Calculated properties

indium zirconium nitride (InZrN) in P-4m2, tetragonal by r2SCAN meta-GGA => energy of formation -1.3 eV/atom
CaAuSb in P63/mmc by r2SCAN+rVV10 => energy of formation -0.9 eV/atom
scandium boride (Sc2B) in P4_2/mnm, tetragonal by r2SCAN meta-GGA => energy of formation -0.2 eV/atom
lanthanum tin tantalum oxide (LaSnTaO6) in P2_1/m, monoclinic by r2SCAN+rVV10 => energy of formation -3.0 eV/atom
gallium oxide (GaO) in P6_3/mmc, hexagonal by r2SCAN meta-GGA => energy of formation -1.6 eV/atom
barium ruthenium zinc antimonide (Ba2Ru2ZnSb4) in P-42_1m, tetragonal by r2SCAN meta-GGA => energy of formation -0.6 eV/atom
scandium molybdenum nitride (ScMoN2) in P-1, triclinic by r2SCAN meta-GGA => energy of formation -1.4 eV/atom
yttrium bismuth cobalt oxide (YBiCoO6) in P2_1/c, monoclinic by r2SCAN+U+rVV10 => energy of formation -1.7 eV/atom
ZrO(NO3)2 in R-3 by r2SCAN+rVV10 => energy of formation -1.3 eV/atom
sodium vanadium oxide (Na3VO4) in P6_3mc, hexagonal by r2SCAN meta-GGA => energy of formation -2.3 eV/atom; vs observed: Na3VO4 (phase not stated): formation enthalpy = -420 kcal/mol (298 K)
molybdenum oxide (Mo3O5) in P-3c1, trigonal by r2SCAN+U => energy of formation -1.9 eV/atom
CdCu2SiTeSe3 in Cm, monoclinic by r2SCAN meta-GGA => energy of formation -0.4 eV/atom
yttrium niobium oxide (YNb3O6) in C2/m, monoclinic by r2SCAN meta-GGA => energy of formation -2.8 eV/atom
ZnTi2GeS6 in Pnma by r2SCAN+rVV10 => energy of formation -1.1 eV/atom
Pr5As2O10Cl in C2/m, monoclinic by r2SCAN+rVV10 => energy of formation -3.1 eV/atom
PtAu2O5 in Imma by r2SCAN meta-GGA => energy of formation -0.2 eV/atom